Computed values

W<sub>3</sub>Au (Fm-3m) / DFT (r2SCAN) (remark: doubtful: the cell and its end members may not have kept one structure) / alloy formation energy referenced to the Im-3m phases of tungsten and gold: 595.9 meV atom⁻¹